Computed values

the reactant complex of the gas-phase abstraction Rh(EtCp)(chd) + OH → Rh(cyclo[C(CH2CH2)CHCHCHCH])(chd) + H2O, doublet; chd: 1,3-cyclohexadiene by r2SCAN-D4//ωB97X-D3(BJ) (remark: not checked against measurements) -> enthalpy at 298 K with respect to the infinitely separated reactants -95.4 kJ/mol